{"formula": "Rh(acac)(CO)2 adsorbed on Rh(111) precovered with 3.8 NH per nm²", "case": "1.57 nm² cell, acac: acetylacetonate", "xc": "rev-vdW-DF2", "q_Bader(ads) [e]": -0.46, "work-function difference between the surface with and without the adsorbate [eV]": 0.05, "wavenumber of the stiffest harmonic adsorbate mode [cm-1]": 3039}
{"formula": "AlMe adsorbed on bare Cu(111)", "case": "undissociated, 1.14 molecules/nm²", "xc": "r2SCAN+rVV10", "total Bader charge summed over the adsorbate atoms, net of nuclear charge [e]": 1.10, "ΔΦ_ads [eV]": -0.46}
{"formula": "NH₃/TiC(100), clean surface", "case": "undissociated, 0.82 molecules/nm²", "xc": "r2SCAN+rVV10", "total Bader charge summed over the adsorbate atoms, net of nuclear charge [e]": 0.05, "ΔΦ_ads [eV]": -0.66}
{"formula": "iPr-dad adsorbed on Co/Si-terminated CoSi(100) precovered with 15.4 Si per nm²", "case": "1.56 nm² cell, iPr-dad: 1,4-diisopropyl-1,4-diazabutadiene", "xc": "rev-vdW-DF2", "remark": "the surface itself rearranges; an adsorbed state may be short-lived; the layer is metastable", "q_Bader(ads) [e]": -2.60, "work-function difference between the surface with and without the adsorbate [eV]": -0.68, "wavenumber of the stiffest harmonic adsorbate mode [cm-1]": 3015}